Al5AsSe2Te2 in Immm was studied in LDA (remark: doubtful: the cell and its end members may not have kept one structure), where its E_mix (ref. Al5AsSe4 and Al5AsTe4, both Immm) equals 20.50 meV/atom. Within PET-OMAD-S (machine-learned potential), Al5AsSe3Te in Imm2 (remark: doubtful: the cell and its end members may not have kept one structure) is found to have an E_mix (ref. Al5AsSe4 and Al5AsTe4, both Immm) of 13.48 meV/atom.